Calculated properties

Sb2Se3, nanosheet by PBEsol → electron affinity 4.46 eV
Nb2Ru2Au [P4/mbm], neutral Ru-on-Nb antisite, 30-atom cell, from the pure elements by r2SCAN → formation energy 1.53 eV